Calculated properties

[binary-encounter-Bethe (BEB) theory on G0W0 levels//ωB97X-D3(BJ)] gaseous BMe3(NMe3), name: trimethyl(trimethylamine)boron (remark: this method missed its lab check): peak total electron-impact ionisation cross-section = 24.0 Å²
[binary-encounter-Bethe (BEB) theory on Hartree-Fock orbitals with an ωB97M-V threshold] gaseous BMeF2, name: difluoro(methyl)borane (remark: this method missed its lab check): peak total electron-impact ionisation cross-section = 5.98 Å²